Simulation summary

When alpha-krypton(II) fluoride [No. 139] is calculated with r2SCAN+D3(BJ), the average volume per atom is 17.9 Å3/atom.